Computed values

CsPt4Al4 in I4/m, (110) surface, another cut | r2SCAN | γ_surf 0.69 J/m²
BaRuO5 in R32, (10-14) surface | r²SCAN+rVV10 (remark: may be polar) | γ_surf 0.47 J/m²
Rh7Ac3Li2 in R-3m, no. 166, (01-12) face | r2SCAN | γ_surf 1.33 J/m²
NaHf4Tc3Au2 in P4/mmm, (001) surface | r2SCAN | γ_surf 0.57 J/m²
zinc-blende Ge0.5Si0.5, (100) face | r²SCAN+rVV10 (remark: may be polar) | γ_surf 1.47 J/m²
TlYTe2 in P-3m1, (0001) surface, another cut | r²SCAN+rVV10 (remark: may be polar) | γ_surf 0.63 J/m²
HfWAs4 in Cm, (20-1) surface | r²SCAN+rVV10 | γ_surf 1.24 J/m²
NiAcGe in P4/nmm, no. 129, (001) face, no spin | r2SCAN | γ_surf 0.37 J/m²
Pd3LaB in Pm-3m, no. 221, (221) face | r²SCAN+rVV10 (remark: perhaps lowered by a distortion) | γ_surf 1.22 J/m²
Rh3Sr2Ge in R-3m, no. 166, (10-11) face | r2SCAN | γ_surf 1.02 J/m²
RhCa2Si3 in P6/mmm, no. 191, (20-21) face | r2SCAN | γ_surf 1.04 J/m²
La2BiO2 in I4/mmm, (103) surface | r2SCAN | γ_surf 0.72 J/m²
ThNF in P4/nmm, (101) surface | r²SCAN+D4 (remark: perhaps lowered by a distortion) | γ_surf 0.93 J/m²
CsLi3Pt6 in P-62m, (0001) surface | PBE | γ_surf 0.30 J/m²
Rh2YSb in Fm-3m, no. 225, (111) face | r2SCAN | γ_surf 1.02 J/m²
SrCu in P63/mmc, (0001) surface | r²SCAN+rVV10 | γ_surf 0.38 J/m²
Hg3CuTe4 in I-42m, no. 121, (103) face | PBE | γ_surf 0.18 J/m²
Y6Lu2N7 in Fm-3m, no. 225, (100) face | r²SCAN+rVV10 | γ_surf 1.29 J/m²
CaRu3C in Pm-3m, (211) surface | r2SCAN | γ_surf 1.97 J/m²
Y2Rh3Ge in R-3m, (11-23) surface | r²SCAN+rVV10 | γ_surf 1.87 J/m²
MnWB in Pnma, no. 62, (001) face | r2SCAN | γ_surf 3.02 J/m²
RbSrPd4 in F-43m, (311) surface | LDA | γ_surf 1.13 J/m²
PbCa2 in Pnma, no. 62, (001) face | rev-vdW-DF2 | γ_surf 0.73 J/m²
BeIr2 in I4/mcm, no. 140, (101) face | PBE | γ_surf 2.37 J/m²